Calculated properties

formula  system  functional  remark  Ga 2p binding energy relative to the average for gallium in the defect-free film [eV]
InGaZnO₄ quenched into the amorphous state at 270 K ps⁻¹  Ga atom (neighbours O at 1.86, 1.89, 1.89 and 1.92 Å; H at 1.80 Å; nearest metal Zn at 2.97 Å; 1.8 Å from the defect) at interstitial H (charge -1; as H on metal; nearest metals Ga at 1.8 Å, Zn at 1.8 Å, Zn at 2.0 Å, Ga at 2.7 Å and In at 3.5 Å)  HSE06 ΔSCF on r2SCAN geometries  not checked against measurements; a learned potential made the glass; usually not the lowest form at this charge; without the cell's charged background, about 0.2 eV higher per unit of positive charge  -0.33